{"compound": "single substitutional P impurity in the surface plane of Cu(110)", "method": "r²SCAN+rVV10 on rescaled rev-vdW-DF2 geometries", "remark": "the same calculation in rev-vdW-DF2 missed its lab check on pure metals", "energy change on replacing one copper atom with phosphorus drawn from gaseous PH3 less 3/2 H2, the removed atom going to solid copper [eV]": -1.29, "E_seg (vs. equivalent site 3.7 Å deep, negative when this site is preferred) [eV]": -1.29}